Compound	Symmetry	Functional	Remark	Average DOS within approximately ±0.2 eV of the Fermi level [states/eV per atom]	Fermi-surface average of vF [10⁵ m/s]	Near-EF spin polarization [%]	Maximum local spin moment [Bohr magnetons]	Magnetocrystalline anisotropy energy density (positive for an easy axis) [MJ/m³]	Orbital moment of the most magnetic element [Bohr magnetons]
MnPtAu2 intermetallic	No. 123	GGA-PBEsol	not the ground state	0.243	6.273	-19.37	4.071	0.806	0.011